InMe3 adsorbed on α-cristobalite SiO2(101) with 4.9 F per nm², coverage 0.61 per nm², intact | r2SCAN+rVV10 | shortest nonbonded distance from adsorbate In to surface F: 2.70 Å | largest change in In-C bond length on adsorption: 0.012 Å